Computed values

compound  system  method  remark  quadrupole coupling C_Q of ¹⁷O [MHz]
amorphous InGaZnO4 of low density (4.75 g/cm³)  O atom (bonded to 1 In, 1 Ga and 2 Zn at 1.91 to 2.34 Å), defect-free, quenched sample 6  HSE06 on r2SCAN geometries  such values missed their lab check; a learned potential made the glass  -2.29